DFT results

Task: estimate the GGA-PBEsol result for Mo6SnPb [Pm-3] ((001) in-plane biaxial strain of +1.5%, no out-of-plane cell relaxation).
Answer: DOS within ~0.2 eV of EF 0.602 states/eV per atom, strain energy per atom 11.76 meV atom⁻¹ and mean biaxial stress (tension positive) 7.442 GPa

Task: estimate the GGA-PBEsol result for Hf3CoO [Cmcm].
Answer: DOS within ~0.2 eV of EF 0.459 states/eV per atom

Q: What does r2SCAN meta-GGA give for CrMn2Pt [Fm-3m] (cell parameters taken from CrMn2Co) (remark: doubtful)?
A: The DOS within ~0.2 eV of EF is 0.582 states/eV per atom, the ⟨vF⟩ is 3.490 10⁵ m/s, the spin polarisation in the vicinity of the Fermi level is 39.93 %, the Hill shear modulus is 83.49 GPa, the Young's modulus E in the Hill approximation is 218.8 GPa and the single-crystal elastic constant C11 is 235.7 GPa.

Task: estimate the HSE06 hybrid DFT result for Ta2Se3 [P21/m] (+0.75% isotropic strain within the (100) plane).
Answer: DOS within ~0.2 eV of EF 0.295 states/eV per atom, strain energy per atom 1.053 meV atom⁻¹ and mean biaxial stress (tension positive) 1.045 GPa